a collision-limit estimate on CCSD(T)//PBE0-D3(BJ) run on gas-phase reaction NiCl2(cod) → NiCl2 + cod, cod: 1,5-cyclooctadiene (remark: not checked against measurements; a ground state's spin is unsure; the program warned about an electronic state) finished: upper limit of log10 k∞ (k∞ in s⁻¹) at 200 °C = 2.1, upper limit of log10 k∞ (k∞ in s⁻¹) at 300 °C = 4.9, upper limit of log10 k∞ (k∞ in s⁻¹) at 400 °C = 6.8
transition-state theory on r²SCAN+rVV10 (no better than guessing on published processes) run on bare Mo(110) surface relative to amorphous SiO2 with 4.1 OH nm⁻², initial uptake of tricarbonyl(trimethylenemethane)ruthenium after the inhibitor ethanol (100 Pa; a layer with a one-molecule gap in each cell wherever it stays), precursor at 10 Pa (remark: this method missed its lab check on sticking probabilities; first steps on ideal surfaces, not a film's selectivity; one patch of a glass that a learned potential made; the limits are for a further step that takes 1 s or no time; the reference surface relaxed to a lower form; the slab has a lower form; this approach missed its lab check on selectivity; uptake on Mo(110) is rough) finished: minimum log10 ratio of the uptake rate on Mo(110) to that on SiO2 at 250 °C = -2.7, minimum log10 ratio of the uptake rate on Mo(110) to that on SiO2 at 350 °C = -2.3, upper limit of the common logarithm of the uptake rate on Mo(110) divided by that on SiO2, 250 °C = -1.2, upper limit of the common logarithm of the uptake rate on Mo(110) divided by that on SiO2, 350 °C = 1.0
r²SCAN run on AlN [P63mc], wurtzite structure, in shear on (10-10) along [-12-10], other stresses relaxed (remark: this method missed its lab check) finished: ideal shear strength τ_max (first peak of true stress vs. strain) = 19.9 GPa, ratio of ideal shear strength to shear modulus = 0.146
r²SCAN run on low-density amorphous InGaZnO4 (5.24 g/cm³), Ga atom (bonded to 5 O; 3.05 Å from the defect) at interstitial H (charge -1; as a hydroxyl; nearest metals Ga at 2.4 Å, Zn at 2.8 Å, In at 2.9 Å, Ga at 3.0 Å and Ga at 3.2 Å) (remark: such values missed their lab check; a learned potential made the glass; it may ionize in a larger cell; metals trap two of the electrons, and in HSE06 such forms are almost never as stable as charge +1; includes a lasting rearrangement of the glass; the sign means little, as η is near 1) finished: ⁷¹Ga quadrupole coupling C_Q (eQV_zz/h) = -15.2 MHz, asymmetry parameter η of the electric field gradient tensor = 1
HSE06 on r²SCAN+rVV10 geometries run on wurtzite AlN with Gd on 16.7% of the cation sites, (0001) film at +3% biaxial strain, one quasi-random Al40Gd8N48 cell, uniform polarization reversal through the layered hexagonal structure (remark: 4f levels left out) finished: calculated electronic band gap (at the transition state) = 2.9 eV
PBE0-D3(BJ)/SMD//B3LYP-D4 with no outer waters run on aqueous conversion of [Fe(CH3N5)(OH)2(H2O)3]⁺ (distorted octahedral, sextet, ligand bound by 1 ring N, protonated at ring N) to [Fe(CH3N5)(OH)2(H2O)2]⁺ (square pyramidal, sextet, ligand bound by 1 ring N, protonated at ring N), balanced by liquid water; ligand, in any protonation state: 5-aminotetrazolate (remark: not checked against measurements) finished: standard free energy change ΔG° at 25 °C = 5.2 kJ/mol
ωB97M-V//ωB97X-D3(BJ) run on the gas-phase dissociative ionization e⁻ + ZrF2Cl → ZrFCl⁺ + F + 2 e⁻ (remark: not checked against measurements) finished: thermochemical threshold Eth(0 K) = 14.05 eV
r²SCAN+rVV10 run on shorted parallel-plate capacitor made of (0001)-oriented WZ AlN and (001)-oriented, aluminum-terminated NiAl electrodes, 8 cation planes thick, CsCl-type NiAl strained to fit the film, abrupt single-domain model, at the interface that the polarization points toward (remark: not checked against measurements; the electrode is strained by up to 6.0%) finished: out-of-plane separation Δz between the film's outermost cations and the electrode's terminating plane = 2.64 Å, out-of-plane buckling of the electrode's atomic layer adjacent to the film = 0.08 Å, Q_Bader/A of the electrode's nearer half = -3.65 e/nm², average net charge on the film's outermost nitrogen atoms from Bader analysis = -2.41 e, z(outermost N) − z(outermost cations) in the film (z pointing outward) = -0.61 Å
scalar-relativistic r²SCAN run on sulfur–titanium neutral-atom pair in isolation, lowest electronic state found, positive if the Ti end is positive finished: dipole moment at R = 0.15 Å = 0.02 D, dipole moment at R = 0.2 Å = 0.15 D, dipole moment at R = 0.25 Å = -1.47 D, dipole moment at R = 0.3 Å = 0.79 D, dipole moment at R = 0.35 Å = 7.46 D, dipole moment at R = 0.4 Å = 7.50 D
r²SCAN run on HfO2 [P21/c, #14], baddeleyite structure, axes a < b < c, β = 100°, in uniaxial strain normal to (001), lateral lattice held finished: true stress at 9% tensile strain = 4.39 GPa
PBE0-D3(BJ)/SMD//B3LYP-D4 run on the aqueous cleavage of the Si-C bond of Si(OH)3-CH2OH (a cluster model of a low-k film, as made or after a plasma) by HF, 3 further explicit waters, etchant at 1 mol/L, an alternative to the lowest path found, associative path (remark: this method missed its lab check) finished: Gibbs free energy barrier at 25 °C (largest rise from the reactants or any preceding minimum) = 153.9 kJ/mol
collision-limit rate theory on PBE0-D3(BJ)//ωB97X-D3(BJ) run on the gas-phase ligand exchange Al(CH3)2Cl + AlH3 → AlH(CH3)Cl + AlH2(CH3) (remark: not checked against measurements; no saddle was found, and the real rate may be far lower; the pair may be trapped as a complex) finished: log10 of an upper bound on the high-pressure-limit rate coefficient in cm³ molecule⁻¹ s⁻¹ at 100 °C = -9.4, log10 of an upper bound on the high-pressure-limit rate coefficient in cm³ molecule⁻¹ s⁻¹ at 200 °C = -9.4, log10 of an upper bound on the high-pressure-limit rate coefficient in cm³ molecule⁻¹ s⁻¹ at 300 °C = -9.3, log10 of an upper bound on the high-pressure-limit rate coefficient in cm³ molecule⁻¹ s⁻¹ at 400 °C = -9.3
PBEsol + Boltzmann transport with a constant mean free path run on α-Pt2Si, r2SCAN structure (remark: the same calculation in r2SCAN missed its lab check; the mean Hall coefficient's sign depends on the scattering that is assumed; so anisotropic that a polycrystal's value can lie far from the mean) finished: ordinary Hall coefficient R0 at 295 K in a weak field parallel to a (negative for electron-like carriers) = -0.295 ×10⁻¹⁰ m³/C, 295 K low-field ordinary Hall coefficient (B along c, electrons negative, holes positive) = 0.767 ×10⁻¹⁰ m³/C, low-field ordinary Hall constant at 295 K, averaged over field directions (positive if hole-like) = 0.059 ×10⁻¹⁰ m³/C
ωB97M-V/SMD//B3LYP-D4 run on intermediate in the aqueous cleavage of the Si-O bond of Si(OH)3-OCH3 (a cluster model of deposited SiO2) by HF with H3O⁺, 3 further explicit waters, etchant at 1 mol/L, its parts already together, associative path; at this point: adduct finished: Wiberg bond index of the Si–O bond to the leaving group = 0.36, IAO-derived charge of the silicon center = 1.93 e, leaving-oxygen IAO charge = -0.57 e, Wiberg bond index (WBI) for the new Si-F bond = 0.54
CCSD(T)//ωB97X-D3(BJ) run on dissociation of GaCl2 into GaCl and Cl in the gas phase (remark: not checked against measurements) finished: BDE at 0 K = 1.95 eV
r²SCAN on HSE06 geometries run on HfZrO4 [Pc, #7], substitutional Ge impurity at the Hf site (Ge_Hf), polar orthorhombic phase, Hf and Zr in alternate (001) planes, charge +1, spin 1/2, about C1 symmetry, nucleus: O with 1 Ge at 1.98 Å, 1 Hf at 2.09 Å and 1 Zr at 2.24 Å, 2.32 Å from the atom with the most spin finished: quadrupolar coupling constant χ of oxygen-17 = -3.73 MHz, Voronoi atomic spin population ρ = 0.278 electrons